- Zr2NiAs [P21/m]: r2SCAN states at the Fermi level 0.62 per eV per atom
- CaNiAl3 [P2_1/m, #11]: r2SCAN colour CIELAB (L*) 79, colour CIELAB (a*) -1, colour CIELAB (b*) 3, colour CIELAB (C*) 3